formula; space group; system; functional; remark; result
a-InGaZnO4 surface at a coverage of 6.9 OH/nm²; -; "band of the bend of NH bonded to C and Si (the lower in wavenumber of 2 such; one mode per cell) at the reacting site before the step O-SiH2(NHtBu)* + H2O → O-SiH2(OH)* + tBuNH2 (earlier: SiH2(NHtBu)2 binds at O-H and loses NHtBu as tBuNH2), simulation cell of 1.2 nm²"; r2SCAN+rVV10; "not checked against measurements; one small patch, and a learned potential made the glass"; infrared intensity (per cell, field normal to the surface) 0.0 km/mol
amorphous SiO2 with a free OH density of 1.4 nm⁻²; -; etch step (*O)3Si(OH) + HF(g) → (*O)3SiF + H2O(g) (HF replacing OH), Si site, reactant r(Si-O) = 1.62, 1.64, 1.64, 1.66 Å, rupture of the 1.62 Å bond, A_cell = 1.45 nm²; rev-vdW-DF2//r2SCAN+rVV10; "r2SCAN+rVV10 missed its lab check on barriers; one patch of a glass that a learned potential made; one site of one small amorphous model; other bonds change too; the surface is metastable, as it has a lower form"; activation barrier (from the adsorbed state) 1.15 eV
surface reaction Ir(hfac)(CO)2* -> Ir(hfac)(CO)* + CO* over the (111) facet of Ir precovered with 15.5 Zn per nm²; -; 1.61 nm² cell, hfac: hexafluoroacetylacetonate; RPBE//rev-vdW-DF2; the reactant is unbound in this method, so this means little; activation barrier from the adsorbed reactant 1.46 eV
wurtzite GaN; P63mc; Sc–S defect pair (Sc_Ga–S_N), charge +1, C3v symmetry, local vibrational mode: the highest of 2, 2-fold degenerate, in a phonon gap; DFT-r2SCAN; -; "share of the mode's kinetic energy (on the defect's S) 0.75; share of the mode's kinetic energy (on a Ga 2.25 Å from the defect's S, the highest in share of 3 such) 0.08; share of the mode's kinetic energy (on a Ga 2.25 Å from the defect's S, the 2nd highest in share of 3 such) 0.07; share of the mode's kinetic energy (on a Ga 2.25 Å from the defect's S, the 3rd highest in share of 3 such) 0.07"
hydroxyl-covered monoclinic HfO2(001) with a bridging OH density of 7.6 × 10¹⁴ cm⁻²; -; "surface Hf atom (bonded to 5 O, and to F of the adsorbate; 1.3 Å below the adsorbate-free surface's top heavy atom) beside reacted NF3 (split into NO (with O from the slab, on O) and 3 × F (on Hf)), θ = 0.95 nm⁻²"; r2SCAN ΔSCF on r2SCAN+rVV10 geometries; "its lab check passed, but had no case like this; its calibration, in a metal, may not carry over; other products may be lower; less sure for a transition metal in a compound"; core-level Hf 4f7/2 binding energy (from the vacuum level of the adsorbate-free surface, calibrated to one measured line) 21.41 eV
4H-SiC; -; Be atom occupying a C lattice site, 4H polytype, charge +1, spin 3/2, on the quasi-cubic site of C, about C3v symmetry, nucleus: Si with 4 C at 1.87 to 1.90 Å, 4.76 Å from the atom with the most spin, mean of 3 alike; DD-PBE0 on HSE06 geometries; this charge is never the stable one; net spin on the atom (in its Voronoi cell) 0.016 electrons
interstitial Ni atom in low-density a-SiO2; -; defect charge +2, energetically preferred site of each cell, arithmetic mean over cells; DFT-r2SCAN; the glass is a bond-switching model; "Bader charge of Ni 1.36 e; net spin moment 2 μB"
rutile GeO2; -; Ga–As defect pair (Ga_Ge–As_Ge), charge 0, atom: As with 6 O at 1.80 to 1.87 Å, part of the defect; HSE06 ΔSCF on r2SCAN geometries; such values missed their lab check; core-level As 3d binding-energy shift (relative to As on Ge's site at charge +1) -0.46 eV
dissociation step Al(CH3CH(CH2)CH3)3F(ad) → Al(CH3CH(CH2)CH3)3(ad) + F(ad) on the Al/Ru-terminated RuAl(110) slab; -; -; RPBE//rev-vdW-DF2; -; activation barrier from the adsorbed reactant 0.80 eV
cassiterite (SnO2); -; Pd atom occupying a Sn lattice site, most stable configuration of each charge state; HSEsol; "the supercell may bias an open shell's anisotropy; not checked against measurements"; "slope of the formation energy with tensile biaxial strain in the (001) plane (charge +1, Fermi level at the valence band top) 126 meV/%; slope of the formation energy with tensile strain under uniaxial stress along [100] (charge +1, Fermi level at the valence band top) 25 meV/%"
amorphous In2O3; -; "In atom (with a share of the trapped electrons; neighbours O at 2.07, 2.10, 2.17 and 2.27 Å; nearest metal In at 2.78 Å; 2.5 Å from the defect) at interstitial H (charge -1; as a hydroxyl; nearest metals In at 2.5 Å, In at 2.6 Å, In at 2.7 Å, In at 2.9 Å and In at 3.0 Å)"; LAK on r2SCAN geometries; "such values missed their lab check, which had only other elements; a learned potential made the glass; it may ionize in a larger cell; metals trap two of the electrons, and in HSE06 such forms are almost never as stable as charge +1"; "quadrupole coupling C_Q of ¹¹⁵In 128 MHz; field-gradient asymmetry η 0.75"
bilayer of H-MoSeTe (Se-Mo-Te from the bottom) in AbA CaC stacking; -; bottom-up stacking notation, uppercase anions; DFT (LDA); not checked against measurements; "energy relative to AbA BcB stacking 12.23 meV per unit cell; interlayer spacing between the facing atomic planes 3.210 Å; electrostatic potential step (vacuum above minus below) 1313.0 mV; interlayer shear mode of rigid layers 17.1 cm-1; interlayer breathing mode of rigid layers 27.7 cm-1"
Si0.5Ge0.5(100)-(2×1), with one Cl on each dimer atom; -; "etch step (*Si)SiCl3 + *Ge-Cl → *Si-*Ge + SiCl4(g), where the two that stay were already bonded before the step (SiCl4 leaving, with a neighbour's Cl; once the site has reacted with 2 HCl), at the Si that starts bonded to Cl at 2.04, Cl at 2.04, Cl at 2.04 and Si at 2.38 Å, whose 2.38 Å bond breaks, 1.22 nm² cell"; HSE06-D3(BJ)//r2SCAN+rVV10 with a ωB97M-V cluster correction; "r2SCAN+rVV10 missed its lab check on desorption; includes the strain of a crowded layer; may include the relief of strain in an etched pit; one random arrangement of the alloy"; "reaction energy (to the separated products) 0.84 eV; desorption energy of the gaseous product 0.29 eV"
a 6-atom Sb cluster on monolayer 1T-PtSe2; -; lowest form found, unreacted with the surface; HSE06+D3(BJ)//r2SCAN+rVV10; the same calculation in r2SCAN+rVV10 missed its lab check; "binding energy per atom against free atoms (positive if bound) 2.57 eV; energy to split into adsorbed clusters of 4 and 2 atoms 1.39 eV"
thermal ALD of Co on Co(0001) from Co(EtCp)2, then O2, then NH3; -; doses: 10 Pa for 2 s then 100 Pa for 10 s then 100 Pa for 10 s, with 5 s purges; a mean-field microkinetic model on optB88-vdW//rev-vdW-DF2 (worse than guessing on published processes); "this model missed its lab check; the model has no sink for the precursor's carbon, so any that stays limits growth; saturation is unsure, as dense layers rebuild the surface; self-limited growth"; "net Co growth per cycle (300 °C) 1.4 atoms/nm²; net Co growth per cycle (400 °C) 1.4 atoms/nm²"
O vacancy close to the GaN(0001)/HfO2 interface; -; 3.3 Å from the Ga-face GaN (0001) interface (interface 1) into the amorphous HfO2, bonded to 4 Hf; TASK; "one site in one model; one charge is only metastable; not converged with the cell's size; the same calculation in HSE06 missed its lab check"; transition level above valence band of GaN (-1/-2) 3.16 eV
CH3CH(CH3)OH adsorbed on (111)-oriented rhodium after prior adsorption of 1.9 C₅H₅ groups per nm²; -; A = 1.57 nm²; rev-vdW-DF2; this method missed its lab check on clean surfaces; adsorption energy (negative if bound) -0.69 eV
a single P adatom on Fe(100); -; -; transition-state theory on RPBE; the same calculation in r2SCAN+rVV10 missed its lab check on barriers; "rate per path of hopping in the easiest direction (25 °C) 1.4e-07 s⁻¹; rate per path of hopping in the easiest direction (100 °C) 0.0012 s⁻¹; rate per path of hopping in the easiest direction (250 °C) 38 s⁻¹; rate per path of hopping in the easiest direction (400 °C) 12000 s⁻¹"
otherwise H-covered Si(111); -; band of the Si-H stretch of SiH bonded to three Si (one mode per cell) at the reacting site after the step Si2H6(g) → Si2H5* + H* (at two neighbouring top atoms (bare Si and bare Si)), 1.2 nm² cell; r2SCAN+rVV10; "not checked against measurements; the product may have lower forms"; infrared intensity (per cell, field normal to the surface) 9.7 km/mol
3C-GaP; -; vacancy–N defect pair (Va_Ga–N_P), charge -2, spin 1/2, about C1 symmetry, nucleus: Ga with 4 P at 2.37 to 2.41 Å, 5.58 Å from the atom with the most spin; PBEsol on HSE06 geometries; -; net spin on the atom (in its Voronoi cell) 0.027 electrons
O interstitial near the amorphous Al2O3/amorphous In3GaZn2O8 interface; -; 7.3 Å from interface 2 inside amorphous In3GaZn2O8, coordinated by 1 In + 1 O + 1 Zn in the +2 charge state and by 2 In + 2 Zn in the -2 state; DFT-r2SCAN; "one site in one model; shallow levels aren't counted"; "stable charge with the Fermi level at the VBM of amorphous In3GaZn2O8 1 e; stable charge with the Fermi level at the CBM of amorphous In3GaZn2O8 -2 e"
amorphous In-Ga-Zn oxide (In:Ga:Zn = 2:3:1); -; "O atom (bonded to 1 In and 2 Ga; 3.79 Å from the defect) at an O vacancy holding one H (charge -1; as H on metal; the missing O was bonded to 1 In and 2 Ga; nearest metals In at 1.8 Å, Ga at 1.8 Å, Ga at 2.4 Å, Zn at 2.8 Å and In at 2.9 Å)"; HSE06 on r2SCAN geometries; "such values missed their lab check; a learned potential made the glass; metals trap two of the electrons, and in HSE06 such forms are almost never as stable as charge +1"; quadrupole coupling C_Q of ¹⁷O 6.08 MHz
the aqueous cleavage of the Si-Sb bond of SiH2(OH)-SbH2 (a cluster model of antimony-doped silicon) by acid hydrolysis with H3O⁺; -; 3 further explicit waters, etchant at 1 mol/L, associative path; ωB97M-V/SMD//B3LYP-D4; "this method missed its lab check; probably too high, as the hydronium must stay beside the bond"; "Gibbs energy barrier at 25 °C (largest rise from the reactants or any minimum reached first) 110.7 kJ/mol; log10 of the Eyring rate per bond in s⁻¹ (25 °C, 1 mol/L of etchant) -6.6; log10 of the second-order Eyring rate constant per bond in L mol⁻¹ s⁻¹ (25 °C, dilute limit) -6.6"
amorphous mixed oxide of indium, gallium and zinc in the atomic proportions 1:1:2; -; "Zn atom (bonded to 4 O; 3.78 Å from the defect) at an O vacancy with one H 3.1 Å away (charge -1; as H on metal; the missing O was bonded to 1 In, 1 Ga and 2 Zn; the metals nearest to the vacant site are In at 1.7 Å, In at 2.1 Å, Zn at 2.2 Å, Ga at 2.7 Å and Zn at 3.2 Å)"; LAK on r2SCAN geometries; "such values missed their lab check; a learned potential made the glass; metals trap two of the electrons, and in HSE06 such forms are almost never as stable as charge +1; includes a lasting rearrangement of the glass"; quadrupole coupling C_Q of ⁶⁷Zn -24.5 MHz
wurtzite GaN with Zn on 4.17% of the cation sites and Ge on 4.17% of the cation sites; -; stress-free, one quasi-random Ga44Zn2Ge2N48 cell, uniform polarization reversal through the layered hexagonal structure; DFT (LDA); "the same calculation in r2SCAN+rVV10 missed its lab check; real films switch at far lower fields"; "intrinsic coercive field from the path's steepest slope (forward) 40.5 MV/cm; intrinsic coercive field from the path's steepest slope (backward) 40.8 MV/cm"
Ge_2O≡Ge• dangling bond with added SH, near the HfO2/Ge(001) interface; -; depth 0.3 Å in the Ge, lower (001) face against HfO2, interface 2; HISS; "one site in one model; a metastable level in HSE06; a lower structure may be missing; the passivant also bonds to other atoms; the same calculation in HSE06 missed its lab check"; transition level above valence band of Ge (+2/+1) 0.89 eV
Ta(110) with 0.8 F/nm² on the terrace; -; etch step *TaF + *F → TaF2(g) (the Ta is an adatom, and takes F from the terrace), cell area 1.23 nm²; r2SCAN+rVV10; the open-shell product is less sure; zero-point correction to the reaction energy (to the separated products) -0.04 eV
α-Al2O3; -; Mg–Mg defect pair (Mg_Al–Mg_Al), charge -1, spin 1/2, about C1 symmetry, nucleus: Al with 6 O at 1.83 to 1.95 Å, 1.95 Å from the atom with the most spin; DD-PBE0 on HSE06 geometries; -; "quadrupole coupling eQVzz/h of ²⁷Al 2.47 MHz; net spin on the atom (in its Voronoi cell) -0.006 electrons"
the gas-phase dissociation AlMe(SMe)⁺ → AlMe + SMe⁺ (rearranged); -; -; ωB97M-V//ωB97X-D3(BJ); not checked against measurements; dissociation energy at 0 K 3.67 eV
cation-codoped polar orthorhombic Hf0.5Zr0.5O2 containing Ca (3.12% of cation sites) and Ta (6.25% of cation sites); -; fully relaxed, single Zr15Hf14Ta2CaO64 SQS; DFT (LDA); -; "mean static permittivity (at fixed strain) 23.1; static permittivity along the long axis a (at fixed strain) 20.5; static permittivity along b (at fixed strain) 25.6; static permittivity along the polar axis c (at fixed strain) 23.3"
Mo_Sn-doped Zn2SnO4 (P4122) at 25% site fraction, 3.1×10²¹ Mo/cm³; -; neutral dopants in a periodic supercell, undoped r2SCAN lattice parameters, without SOC; TASK on r2SCAN geometries; not checked against measurements; "mean energy of the minority-spin Mo d level in the conduction band (above the valence band edge) 4.58 eV; bottom of the minority-spin Mo d level in the conduction band (above the valence band edge) 3.98 eV; top of the minority-spin Mo d level in the conduction band (above the valence band edge) 5.20 eV; filling of the minority-spin Mo d level in the conduction band 0.0 %; share on Mo of the minority-spin Mo d level in the conduction band 76 %"
amorphous mixed oxide of indium, gallium and zinc in the atomic proportions 3:2:1; -; "In atom (bonded to 6 O; 3.77 Å from the defect) at interstitial H (charge +1; as a hydroxyl; nearest metals Ga at 2.4 Å, In at 2.6 Å, Ga at 2.7 Å, Ga at 2.7 Å and In at 3.2 Å)"; DFT-r2SCAN; "not checked against measurements; a learned potential made the glass; without the cell's charged background, about 0.2 eV higher per unit of positive charge; with the core hole its sign may differ"; "initial-state In 1s binding-energy shift (relative to its element's mean in the defect-free film) 0.53 eV; initial-state In 1s binding-energy shift (relative to the same atom without the defect) 0.13 eV"